Ga5PAsSb3 in R3m, +0.5% uniaxial strain along [11-20] / PET-OMat-S (machine-learned potential) / energy relative to the unstrained cell 0.147 meV/atom / uniaxial stress, positive in tension 0.373 GPa
Ge3Si2 in R-3m, +1.5% biaxial strain in the (0001) plane / DFT (PBEsol) / energy relative to the unstrained cell 5.543 meV/atom / mean in-plane stress, positive in tension 2.670 GPa
Ge2Si3Sn5 in Imm2, #44, -1.6% (100) biaxial strain / HISS / energy relative to the unstrained cell 6.654 meV/atom / mean in-plane stress, positive in tension -2.458 GPa
Ga4P2AsSb in P3m1, +2% uniaxial strain along [1-100] / GFN1-xTB (tight binding) / energy relative to the unstrained cell 2.315 meV/atom / uniaxial stress, positive in tension 1.578 GPa
P2Ru2Y in I4/mmm, #139, +1.12% shear, axes [100] and [001] / PET-OMat-S (machine-learned potential) / energy relative to the unstrained cell 0.549 meV/atom / shear stress 0.972 GPa
TiAgCu4 in F-43m, +1.5% shear strain between [001] and [110] / EAM (force field) / energy relative to the unstrained cell 0.573 meV/atom / shear stress 0.882 GPa
AlO4W in C2/m, #12, +0.5% (010) biaxial strain / r2SCAN meta-GGA / energy relative to the unstrained cell 0.817 meV/atom / mean in-plane stress, positive in tension 2.608 GPa
rock salt CdS, +1% (110) biaxial strain / MACE-MPA-0 (machine-learned potential) / energy relative to the unstrained cell 1.492 meV/atom / mean in-plane stress, positive in tension 1.138 GPa
rhombohedral GaLaO3 in R-3c, #167, -1% axial strain in the [0001] direction / DFT (PBEsol) / energy relative to the unstrained cell 1.047 meV/atom / uniaxial stress, positive in tension -2.646 GPa
ClO2Rb in Cmcm, #63, +0.5% (001) biaxial strain / r2SCAN meta-GGA / energy relative to the unstrained cell 0.126 meV/atom / mean in-plane stress, positive in tension 0.202 GPa
TeZr in P4/nmm, #129, +1.2% (001) biaxial strain / vdW-DF3-opt1 / energy relative to the unstrained cell 4.220 meV/atom / mean in-plane stress, positive in tension 2.405 GPa
CrMo2W in F-43m, #216, -0.75% (001) biaxial strain / MACE-MPA-0 (machine-learned potential) / energy relative to the unstrained cell 3.127 meV/atom / mean in-plane stress, positive in tension -4.557 GPa
Ge3SeTe2 in P3m1, #156, +2.4% (0001) biaxial strain / DFT (PBEsol) / energy relative to the unstrained cell 8.898 meV/atom / mean in-plane stress, positive in tension 2.344 GPa
SnO2 in Pbca, +1.5% biaxial strain in the (001) plane, other dimensions held / r2SCAN meta-GGA / energy relative to the unstrained cell 6.364 meV/atom / mean in-plane stress, positive in tension 5.393 GPa
O2Si in P6_322, #182, +0.8% axial strain in the [0001] direction / non-SCC DFTB (tight binding) / energy relative to the unstrained cell 0.656 meV/atom / uniaxial stress, positive in tension 1.805 GPa
MgS4Zn3 in P-43m, #215, -4.5% (001) biaxial strain, out-of-plane dimension fixed / PET-MAD-S 1.6 (machine-learned potential) / energy relative to the unstrained cell 42.95 meV/atom / mean in-plane stress, positive in tension -8.312 GPa
HgZnS2 in Pna21, +1% biaxial strain in the (001) plane / optB88-vdW / energy relative to the unstrained cell 1.522 meV/atom / mean in-plane stress, positive in tension 1.026 GPa
CFKO3Sr in P-6m2, #187, -1% (0001) biaxial strain / DFT (PBEsol) / energy relative to the unstrained cell 1.596 meV/atom / mean in-plane stress, positive in tension -1.292 GPa
gamma-NOTa, -1.6% (001) biaxial strain / DFT (PBEsol) / energy relative to the unstrained cell 10.53 meV/atom / mean in-plane stress, positive in tension -7.896 GPa
zircon-type HfO4Si, +2% (100) biaxial strain / PET-MAD-S 1.6 (machine-learned potential) / energy relative to the unstrained cell 14.21 meV/atom / mean in-plane stress, positive in tension 10.19 GPa
chalcopyrite AgGaTe2, -2.25% axial strain in the [110] direction / optB88-vdW / energy relative to the unstrained cell 2.617 meV/atom / uniaxial stress, positive in tension -0.940 GPa
AlIn3P3Sb in Pm, #6, -2.4% axial strain in the [100] direction / r²SCAN+SOC / energy relative to the unstrained cell 2.783 meV/atom / uniaxial stress, positive in tension -1.367 GPa
HSY in P6_3/mmc, #194, -1% (11-20) biaxial strain / PET-OMat-S (machine-learned potential) / energy relative to the unstrained cell 2.042 meV/atom / mean in-plane stress, positive in tension -2.111 GPa
LiC2HO2 in P-1, #2, -1.5% axial strain in the [100] direction / DFT (PBEsol) / energy relative to the unstrained cell 0.381 meV/atom / uniaxial stress, positive in tension -0.726 GPa